{"formula": "Cu on framework B in siliceous CHA zeolite with 2 Ge", "xc": "PBE-D4", "binding of CO [kJ/mol]": 171, "binding of N2 [kJ/mol]": 88.8, "binding of CO2 [kJ/mol]": 40.5, "largest sphere that passes [Å]": 3.2}